Calculated properties

Formula	Space group	System	Theory	Remark	Result
α-Al$_2$O$_3$	R$\bar{3}$c	Mg-on-Al substitution paired with an O monovacancy (Mg$_\text{Al}$–V$_\text{O}$), net spin 0 μB at charge +1 and 1 μB at charge 0	HISS	such values missed their lab check	spectral width of the emission at T = 0 K (e⁻ capture, initial q = +1) 0.78 eV; spectral width of the emission at T = 0 K (h⁺ capture, initial q = 0) 0.80 eV
c-Si	-	Pt substitutional paired with a Sb substitutional (Pt$_\text{Si}$–Sb$_\text{Si}$), net spin 1 μB at charge 0 and 0 μB at charge -1	DD-r2SCAN	the spin is unsure; such values missed their lab check	spectral width of the emission at T = 0 K (h⁺ capture, initial q = -1) 0.11 eV